First-principles data

amorphous In-Ga-Zn-O (In:Ga:Zn = 1:4:1), O atom (neighbours Ga at 1.83 Å (which has 4 O), Ga at 1.99 Å (5 O), Zn at 2.09 Å (4 O); 3.23 Å from the defect) at an O vacancy (charge 0; the missing O was bonded to 2 Ga and 1 Zn; nearest metals Zn at 1.3 Å, Ga at 1.5 Å, Ga at 2.9 Å, Ga at 3.2 Å and Ga at 3.3 Å), broadening of 1 eV, energy axis shifted so the ZnO peak matches experiment / r²SCAN with half a core hole (remark: not checked against measurements; a learned potential made the glass) / maximum cross-section σ_max of the 1st of 4 O K-edge absorption peaks 1.32 Mb / O K-edge XAS intensity at the top of peak 2 of 4 (as a cross section) 0.72 Mb / σ_abs at the 3rd of 4 O K-edge peaks 0.69 Mb / σ_peak (O K-edge, peak 4 of 4) 0.62 Mb